Calculated properties

According to GGA-PBEsol, ordered In0.5Ga0.25Al0.25P in #38 has a computed smallest direct gap of 1.068 eV.

According to B3LYP, AlBiO4 in #65 has a computed smallest direct gap of 1.699 eV.